DFT results

formula & symmetry & theory & remark & formation energy [eV/atom] \\
\hline
potassium tin fluoride KSnF$_{3}$ & Pm$\bar{3}$m & DFT-PBE & - & -2.39 \\
Nb3MoS8 & P-6m2 & DFT (LDA) & doubtful: it includes the strain energy of another functional's geometry & -1.18 \\
α-I$_{3}$InO$_{9}$ & - & DFT-PBEsol & - & -0.68 \\
GeHfO$_{4}$ & P6$_{3}$mc & DFT-PBEsol & - & -2.44 \\